{"formula": "InTl3F4", "sg": "I4mm", "xc": "r²SCAN+rVV10", "electron effective mass [m0]": 0.35}
{"formula": "InAl3Sb2As2", "sg": "Cm", "case": "+0.8% biaxial strain in the (010) plane", "xc": "PET-MAD-S 1.6+D3(BJ) (machine-learned potential)", "remark": "without LO-TO splitting", "maximum zone-center phonon frequency (no LO-TO splitting) [cm⁻¹]": 353}
{"formula": "cubic perovskite BaSiO3", "xc": "GGA-PBEsol", "ΔH_f [eV/atom]": -2.7, "experimental value": "BaSiO3 (amorphous): formation enthalpy = -376 kcal/mol (298 K, glassy)"}
{"formula": "Ga2CuAgO4", "sg": "P-6m2", "case": "biaxially strained by -2.4% in the (0001) plane", "xc": "PET-OMat-S (machine-learned potential)", "total energy per atom referenced to zero strain [meV atom⁻¹]": 11.97, "mean in-plane stress (negative in compression) [GPa]": -7.061}